{"compound": "the reaction HCN* → CN* + H* on N/Ti-terminated TiN(100)", "method": "harmonic transition-state theory on RPBE//rev-vdW-DF2", "log10 kf(200 °C) in s⁻¹": 8.0, "log10 kf(300 °C) in s⁻¹": 9.1, "log10 kf(400 °C) in s⁻¹": 9.9, "log10 of the reverse rate constant in s⁻¹ at 300 °C, per site at unit coverages": 6.9, "log10 of the reactive sticking probability at 300 °C": -7.1}
{"compound": "CH3CHC(O)CHCHCHCH* + O* → CH2CHC(O)CHCHCHCH* + OH* step on the (111) surface of Ni", "method": "harmonic transition-state theory on r2SCAN+rVV10//rev-vdW-DF2", "remark": "the same calculation in rev-vdW-DF2 missed its lab check on barriers; close to its periodic image, so may depend on the cell's size", "base-10 logarithm of the per-site forward rate constant in s⁻¹ at 200 °C and unit coverages": 1.9, "base-10 logarithm of the per-site forward rate constant in s⁻¹ at 300 °C and unit coverages": 3.8, "base-10 logarithm of the per-site forward rate constant in s⁻¹ at 400 °C and unit coverages": 5.2, "log10 of the reverse rate constant in s⁻¹ at 300 °C, per site at unit coverages": 1.7}